DFT results

1. Li$_2$Ag$_3$Au$_3$ (P$\bar{3}$m1, trigonal), 2 + 2 superlattice: PBEsol calculated band gap 0.0 eV
2. ScInB$_2$O$_6$ (R$\bar{3}$, rhombohedral), 1 + 1 superlattice: PBEsol mean electron mass 0.68 m_e
3. CdHg2Zn3S6 (Cm): r2SCAN volume 23 Å³/atom
4. ordered In$_{0.5}$Ga$_{0.5}$S, atomically thin sheet: PBE+D3 energy of formation -0.6 eV/atom
5. tungsten(IV) sulfide, atomically thin sheet, two layers, turned 180°, S over W: r2SCAN+rVV10 calculated smallest direct gap 2.021 eV
6. Zr$_4$H$_7$O (P$\bar{4}$3m, cubic): PBEsol (remark: doubtful: it includes the strain energy of another functional's geometry) energy of formation -1.0 eV/atom
7. aluminium monoxycarbide (R3m, rhombohedral): MACE-MPA-0 (machine-learned potential) elastic constant C44 72.95 GPa, highest zone-centre vibration of the computed cell 729.3 cm⁻¹
8. Ga2TeSe, sheet: r2SCAN+D3(BJ) (remark: doubtful) ionization energy 5.7 eV
9. WSeTe, atomically thin sheet: vdW-DF-cx (remark: doubtful) ionization energy 4.7 eV
10. TaSbNb$_2$C$_2$S$_2$ (Pmn2$_1$, orthorhombic), 2 + 2 superlattice: PBEsol energy of formation -0.2 eV/atom
11. TiWCo$_4$ (F$\bar{4}$3m, cubic): PBEsol calculated band gap 0.0 eV
12. TcNi (P4/mmm, tetragonal), 1 + 1 superlattice: WC density of states within about 0.4 eV of the Fermi level 1.199 states/eV per atom, Drude plasma energy (mean over directions) 7.113 eV, Drude plasma energy (in the basal plane) 7.423 eV, Drude plasma energy (along c) 6.448 eV, resistivity times mean free path, ρλ (mean over directions) 4.682 10⁻¹⁶ Ω m², resistivity times mean free path, ρλ (in the basal plane) 4.554 10⁻¹⁶ Ω m²
13. In$_3$GaAl$_2$Sb$_3$As$_3$ (Pmm2, orthorhombic), 1 + 1 superlattice: PBEsol volume 29 Å³/atom
14. SnSSe (I2$_1$2$_1$2$_1$, orthorhombic): LDA (remark: doubtful: it includes the strain energy of another functional's geometry) energy of formation -0.3 eV/atom
15. BaPd$_2$As$_2$ (C2/m, monoclinic): PBEsol volume 21 Å³/atom
16. HfTiSi$_2$O$_8$ (Cmmm, orthorhombic), 2 + 2 superlattice: PBE calculated band gap 1.3 eV
17. BeSiCS, atomically thin sheet: PBE+D3 calculated smallest direct gap 1.770 eV
18. SbAsFeGaO6 (R3), 1 + 1 superlattice: PBE (remark: not the ground state) largest spin moment on one atom 3.607 μB
19. Cr3Si-type Nb$_3$Sb: r2SCAN density of states within about 0.4 eV of the Fermi level 0.541 states/eV per atom
20. Ta4Nb2C3N3 (P-62m), 2 + 2 superlattice: PBEsol volume 11 Å³/atom
21. RuRhCoNi (Pc, monoclinic), 2 + 2 superlattice: PBEsol calculated band gap 0.0 eV
22. Zr2Ta2C2PN (P4/mmm), 1 + 1 superlattice: MACE-MPA-0 (machine-learned potential) volume 13 Å³/atom
23. AgNi$_2$In (P4/mmm, tetragonal): MACE-MPA-0 (machine-learned potential) elastic constant C44 85.16 GPa, highest zone-centre vibration of the computed cell 195.0 cm⁻¹, Poisson's ratio (Hill average) 0.341, longitudinal speed of sound in a polycrystal 4.303 km/s, transverse speed of sound in a polycrystal 2.114 km/s, elastic Debye temperature 288.0 K
24. Zr2S3Te (C2): PBEsol hole mass (harmonic mean over directions) 0.977 m_e
25. Li$_4$In$_2$SbAs (P4/mmm, tetragonal), 1 + 1 superlattice: MS2 (remark: doubtful: it includes the strain energy of another functional's geometry) energy of formation -0.3 eV/atom
26. Pd2GeSi (Pmc21): MACE-MPA-0 (machine-learned potential) volume 16 Å³/atom
27. ScTaO4 (Cmmm): SevenNet-0 (machine-learned potential) volume 12 Å³/atom
28. Ca$_2$ScReO$_6$ (Fm$\bar{3}$m, cubic): SevenNet-l3i5 (machine-learned potential) energy of formation -2.6 eV/atom
29. CsSnClI$_2$ (P4/mmm, tetragonal): PBE energy of formation -1.2 eV/atom
30. WSTe, atomically thin sheet: HSE06 (remark: doubtful) ionization energy 4.7 eV
31. AlGaNP (Pc, monoclinic), 2 + 2 superlattice: PBE density 3.745 g/cm³, mean distance to the nearest neighbour 2.058 Å, lattice constant a 5.856 Å, lattice constant b 7.050 Å, lattice constant c 6.086 Å, β of the conventional cell 90.03 °
32. WMoS$_2$Te$_2$ (P3m1, trigonal): rev-vdW-DF2 volume 21 Å³/atom